Calculated properties

According to scalar-relativistic r2SCAN, an isolated Ag⁰–Ir⁰ atom pair (lowest of the calculated electronic states) has an energy separation of the two lowest-lying electronic configurations found at an internuclear distance of 1 Å of 0.50 eV, an energy separation of the two lowest-lying electronic configurations found at an internuclear distance of 1.1 Å of 0.66 eV, an energy separation of the two lowest-lying electronic configurations found at an internuclear distance of 1.2 Å of 0.10 eV, an energy separation of the two lowest-lying electronic configurations found at an internuclear distance of 1.3 Å of 0.04 eV, an energy separation of the two lowest-lying electronic configurations found at an internuclear distance of 1.4 Å of 0.13 eV and an energy separation of the two lowest-lying electronic configurations found at an internuclear distance of 1.5 Å of 0.25 eV.

According to PBEsol ΔSCF on r2SCAN+rVV10 geometries, a Ru atom (in C5H5Ru; bonded to 5 C, and to 2 O of the surface) of the adsorbed product of the step O-H* + RuCp2 → O-Ru(C5H5)* + CpH on OH-terminated α-cristobalite SiO2(101) bearing 4.9 single Si–OH groups per square nanometer (areal coverage of 0.61 per square nanometer) (remark: not checked against measurements; the product may have lower forms; less sure for a transition metal in a compound) has a core-level Ru 3d5/2 binding-energy shift (relative to Ru bonded to 10 C in gaseous RuCp2) of 0.57 eV.

According to r2SCAN+rVV10, a freestanding (101)-oriented tetragonal Hf0.5Zr0.5O2 (P42/nmc) thin film with a thickness of 5 cation layers (orientation referred to a 3.6 Å × 3.6 Å × 5.2 Å cell, cation planes alternately Hf and Zr, peroxide formed by adding 4 O per 45 Å² to each face) (remark: not checked against measurements) has a relative energy of the parent bulk polymorph, referenced to bulk monoclinic P21/c of 94.9 meV per cation.

At the PBEsol level, the band of the N-H stretch of weakly hydrogen-bonded NH bonded to two Si (2 modes per cell) at the reacting site before the step N-H* + SiH2I2 → N-SiH2I* + HI on β-Si3N4(0001) covered with NH2 (6.0 nm⁻²) and NH (6.0 nm⁻²) (1.5 nm² supercell) shows an average bond length for the stretching mode of 1.040 Å.

According to a collision-limit estimate on PBE0-D3(BJ), the gas-phase reaction GeMe3Cl → GeMe3 + Cl (remark: not checked against measurements) has an upper-bound log10 k(p→∞) at 200 °C, with k in s⁻¹ of -30.7, an upper-bound log10 k(p→∞) at 300 °C, with k in s⁻¹ of -22.4 and an upper-bound log10 k(p→∞) at 400 °C, with k in s⁻¹ of -16.6.

According to LAK with a full core hole on r2SCAN geometries, an O atom (neighbours Ga at 1.84 Å (which has 4 O), In at 2.11 Å (5 O), In at 2.12 Å (4 O); 2.98 Å from the defect) at an O vacancy (charge +2; the missing O was bonded to 2 In and 2 Zn; nearest metals Zn at 2.3 Å, In at 2.5 Å, Zn at 3.1 Å, Ga at 3.3 Å and In at 3.3 Å) in amorphous InGaZnO4 of low density (5.24 g/cm³) (remark: such values missed their lab check; a learned potential made the glass) has a shift in the O K-edge absorption threshold with respect to the same atom without the defect of -0.32 eV and a centre-of-gravity shift of the O K-edge absorption spectrum with respect to the same atom in the defect-free cell of -0.06 eV.

According to RPBE-D3//r2SCAN+rVV10, AlMe2Cl adsorbed on bare rutile TiO2(110) (coverage 0.87 per nm², intact) (remark: not checked against measurements; depends on the slab's thickness) has an E(adsorbate/surface) − E(surface) − ½E([AlMe2Cl]2) of -1.16 eV.

According to RPBE on r2SCAN geometries, Sn_W substitutional defect in amorphous W2C (average over sites) (remark: not checked against measurements; a learned potential made the glass; some hops differ from the host atom's; only 2 sites gave a value; sites were chosen for an easy hop of the host's atom) has a dopant–vacancy pair binding energy, adjacent W vacancy, positive if attractive of 0.05 eV.

At the r2SCAN+rVV10 level, P(NMe2)3 adsorbed on hydroxylated α-Al2O3(0001), with 15.3 bridging OH per nm² (intact molecule, surface coverage 0.73 nm^-2) (remark: not checked against measurements) shows an adsorption energy E_ads (negative = exothermic) of -0.86 eV.

At the r2SCAN-D4/SMD//B3LYP-D4 level, the reaction Si(OH)3(N(CH3)2) + H2O = CH3(NHCH3) + Si(OH)4 (aqueous, as written) (solutes in molecular (undissociated) form, 1 M in pure water, implicit solvation only) (remark: checked against only a few measurements) shows a G(products) − G(reactants) at 25 °C of -66.4 kJ/mol.

According to B3LYP-D4/C-PCM with no outer waters, aqueous-phase [In(C2H8N2)(OH)(H2O)3]2+ (octahedral, singlet, ligand bound by 2 amine N; ligand, in any protonation state: ethylenediamine) has a maximum harmonic vibrational wavenumber of 3810 1/cm.

At the PBE0-D3(BJ)/SMD//B3LYP-D4 with no outer waters level, the aqueous conversion of [Sn(NH2OH)(OH)4(H2O)] (distorted octahedral, singlet, ligand bound by 1 amine N, protonated at O on N) to [Sn(NH2OH)(OH)4] (trigonal bipyramidal, singlet, ligand bound by 1 amine N, protonated at O on N) (balanced by liquid water; ligand, in any protonation state: hydroxylamine) (remark: not checked against measurements) shows a standard ΔG at 25 °C of 4.2 kJ/mol.

At the HSE06 level, an O vacancy in amorphous In-Zn oxide (In:Zn = 2:1) (168-atom sample no. 5, Fermi level at the conduction band minimum, against ½O2) (remark: a learned potential made the glass; not checked against measurements; corrected for the glass's own relaxation) shows a site-minimum formation energy, charge +2 of 1.27 eV.

According to CCSD(T)//ωB97X-D3(BJ), gaseous V(vinyl)Cl3 (name: trichloro(vinyl)vanadium) (remark: not checked against measurements; a large triples correction) has a first vertical ionization energy of 8.55 eV, an EA_vert of 2.85 eV, an EA_ad of 3.28 eV and a vertical electron detachment energy of the anion of 3.71 eV.

At the r2SCAN+rVV10 level, the reaction H* + H* → H2(g) (recombinative desorption) at an adatom and the nearest rest atom (Si-H and Si-H) on otherwise clean Si(111)-2×2 with adatoms (1.54 nm² cell) (remark: this method missed its lab check on barriers) shows an activation energy barrier (E_a) of 2.36 eV and an energy barrier of the reverse surface reaction, from adsorbed products of 0.69 eV.

At the HSE06 level, a Cu-on-Hf substitution (CuHf) in monoclinic HfO2 (P2_1/c, no. 14) (net magnetization 1 μB (q = 0), 2 μB (q = -1), metastable geometry for q = 0) (remark: the same atoms are lower as another defect; may be a broken-symmetry spin state; the spin is unsure; the host also self-traps holes; from an extrapolated curve; such barriers missed their lab check, and real ones can be far lower) shows a classical h⁺ capture barrier (CCD curve crossing, q_initial = -1) of 0.03 eV and an E_b (Marcus), hole capture, q = -1 of 0.04 eV.

At the r2SCAN-D4/SMD//B3LYP-D4 with no outer waters level, the ligand exchange reaction [Zr(OH)2(H2O)6]²⁺ + HF → [ZrF(OH)(H2O)6]²⁺ + H2O in water (remark: not checked against measurements, and ωB97M-V/SMD's mean absolute error on binding constants is 8.1 log units) shows a log_10 K (25 °C) of 10.5.

At the optB88-vdW//rev-vdW-DF2 level, CHCCHCHCHC* → CHCCH* + CHCHC* on Rh(211) (remark: not checked against measurements) shows an energy change of the surface reaction, each species adsorbed on its own of 0.17 eV.

At the HSE06 on r2SCAN geometries level, an O atom (neighbours Ga at 1.83 Å (which has 5 O), Ga at 1.86 Å (4 O), In at 2.37 Å (3 O); 3.74 Å from the defect) at an O vacancy holding one H (charge -1; as H on metal; the missing O was bonded to 1 In and 3 Ga; nearest metals In at 2.0 Å, Ga at 2.1 Å, Ga at 2.2 Å, Ga at 2.4 Å and Ga at 3.2 Å) in amorphous indium gallium oxide with an atomic In:Ga ratio of 1:2 (remark: such values missed their lab check; a learned potential made the glass; metals trap two of the electrons, and in HSE06 such forms are almost never as stable as charge +1) shows a C_Q (e²qQ/h) of ¹⁷O of 4.23 MHz and an EFG asymmetry parameter η of 0.48.

According to HSE06 on r2SCAN geometries, crystalline InAs (F-43m) containing 6.25 Al_In impurities per hundred In sites (1.1×10²¹ cm⁻³) (non-SOC calculation, ordered array of charge-neutral dopants, undoped r2SCAN+rVV10 cell parameters) (remark: not checked against measurements) has an electron–dopant coupling strength (RMS matrix element × cell volume, Δk = 1.03 Å⁻¹, 1.19 eV from the CB edge) of 13 eV Å³.

At the LAK on r2SCAN geometries level, an O atom (bonded to 3 In and 1 Ga; 3.34 Å from the defect) at interstitial H (charge +1; as a hydroxyl; nearest metals In at 2.7 Å, In at 2.7 Å, In at 2.9 Å, Ga at 2.9 Å and In at 3.0 Å) in amorphous indium gallium oxide with an atomic In:Ga ratio of 1:1 (remark: such values missed their lab check; a learned potential made the glass) shows a C_Q (e²qQ/h) of ¹⁷O of -1.77 MHz.

At the r2SCAN-D4/SMD//B3LYP-D4 level, the aqueous cleavage of the Ge-N bond of Ge(OH)3-NH2 (a cluster model of the oxidised surface of a nitride of Ge) by HCl (3 further explicit waters, etchant at 1 mol/L, its parts already together, associative path) (remark: this method missed its lab check) shows a ΔG of the reactant complex vs. separated reactants (25 °C) of -32.0 kJ/mol, an activation free energy from the separated reactants to the first transition state (Ge–Cl bond formation) at 25 °C of -22.9 kJ/mol, a free energy ΔG of the reaction intermediate referenced to infinitely separated reactants (adduct, 25 °C) of -39.3 kJ/mol, a Gibbs free energy of TS2 (Ge–N bond cleavage) relative to the separated reactants at 25 °C of -5.8 kJ/mol and a ΔG of the product complex vs. separated reactants (25 °C) of -51.7 kJ/mol.

At the DD-PBE0 level, interstitial H in amorphous In-Ga-Zn oxide (In:Ga:Zn = 2:3:1) (Fermi level at the conduction band minimum, against ½H2) (remark: a learned potential made the glass; the activation energy is too high, to judge by measurements) shows a sample-to-sample σ of the lowest-site formation energy plus long-range migration barrier, q = +1 of 0.14 eV.

At the PW6B95-D3(BJ)//ωB97X-D3(BJ) level, the formation of SiH3 and HCl from SiH4 and a free Cl atom via gas-phase abstraction shows a heat of reaction ΔH at 298 K of -47.9 kJ/mol.

At the r²SCAN level, a regular Ga-O bond near the interface of Al2O3 on GaN(0001) (0.1 Å into the amorphous Al2O3 from interface 1, the Ga face, (0001), of GaN against Al2O3, total charge 0, reaction: Ga-O + H2 → Ga-H + H-O) (remark: one path at one site in one model; only H's modes are counted; not checked against measurements) shows a vibrational zero-point term in the forward activation barrier for ¹H of -0.045 eV, a ZPE(TS) − ZPE(initial state), D isotope of -0.032 eV, a ΔE_ZPE,rev (H) of -0.112 eV, a ZPVE correction to the reverse reaction barrier with D of -0.079 eV, a zero-point vibrational energy (ZPVE) correction to the energy of reaction, with H of 0.067 eV and a ΔE_ZPE (reaction, D) of 0.048 eV.

According to transition-state theory on r2SCAN+rVV10, isopropoxodimethylaluminium adsorbed on a full inhibitor layer of (dimethylamino)trimethylsilane (bound by SiMe3(NMe2) → SiC5H14N* + ½ H2; 1.9 per nm²), less one molecule per cell, on bare Ru(0001) (1.57 nm² cell) (remark: not checked against measurements; with estimated vibrations) has an Arrhenius E_des for intact molecular desorption at 250 °C of 2.30 eV, a log10 of the prefactor of molecular desorption in s⁻¹ at 250 °C of 19.6, a log10 of the rate constant for non-dissociative desorption in s⁻¹ at 150 °C of -7.7, a log10 of the rate constant for non-dissociative desorption in s⁻¹ at 250 °C of -2.5 and a log10 of the rate constant for non-dissociative desorption in s⁻¹ at 350 °C of 1.0.

According to rev-vdW-DF2, Al(CH2CHCH2)Cl* → AlCl* + CH2CHCH2* on Al/Ni-terminated NiAl(110) (remark: this method puts whole depositions too far uphill) has an energy change of the surface reaction, each species adsorbed on its own of 0.23 eV.

According to PBEsol (partly with r2SCAN force constants) + T-matrix and Boltzmann transport, a Sc-on-C substitution (ScC) in 3C-SiC (F-43m, no. 216) (1×10²⁰ cm⁻³ defects in the +3 charge state, Sc displaced on relaxation into an interstitial–vacancy-like pair, without phonon–carrier scattering) (remark: the same calculation in r2SCAN missed its lab check on dopants that give free carriers; the defect's scattering is probably a little low; from a small supercell, whose images affect the defect strongly) has a mean defect scattering rate of 2 THz phonons of 13 ns⁻¹, a mean defect scattering rate of 3 THz phonons of 17 ns⁻¹, a mean defect scattering rate of 4 THz phonons of 130 ns⁻¹, a mean defect scattering rate of 6 THz phonons of 150 ns⁻¹, a mean defect scattering rate of 8 THz phonons of 190 ns⁻¹ and a mean defect scattering rate of 12 THz phonons of 160 ns⁻¹.

According to HISS + transition-state theory with a kT/h prefactor, an unsaturated bond on a Si atom bonded to three O atoms, close to the interface of SiO2 on Si0.75Ge0.25(001) strained to match Si (3.6 Å into the amorphous SiO2 from interface 2, total charge 0, reaction: Si-H + H2O → Si-OH + H2) (remark: one path at one site in one model; an end point may not be fully relaxed; the path dips below its start; not checked against measurements) has a log10 of the ZPE-corrected forward rate constant in s⁻¹ at 125 °C of -6.7 and a log10 of the ZPE-corrected forward rate constant in s⁻¹ at 400 °C of 1.5.

At the r2SCAN with semicore states level, an In atom (bonded to 6 O at 2.14 to 2.29 Å) in amorphous indium gallium oxide with an atomic In:Ga ratio of 3:1 (pristine structure from quench run 3) (remark: such values missed their lab check, which had only other elements; a learned potential made the glass) shows a QCC C_Q for In-115 of -186 MHz.

According to r2SCAN+rVV10, the reaction MoCl5 → MoCl4* + Cl* at a full inhibitor layer of bis(dimethylamino)dimethylsilane (bound by SiMe2(NMe2)2 → SiC4H12N* + C2H6N*; 1.3 per nm²) on clean (110) surface of tungsten (1.48 nm² surface unit cell) (remark: not checked against measurements; the inhibitors move aside, over an unknown barrier) has a reaction energy to the adsorbed products, relative to the separated reactants of -4.24 eV.

According to rev-vdW-DF2, the reaction Ru(dmbd)(CO)3* → Ru(CH3C(CH2)C(CH2)CH2)(CO)3* + H* on Ru/Si-terminated CsCl-type RuSi(110) (dmbd: 2,3-dimethylbutadiene) (remark: this method puts whole depositions too far uphill) has an energy change of the surface reaction, each species adsorbed on its own of -1.14 eV.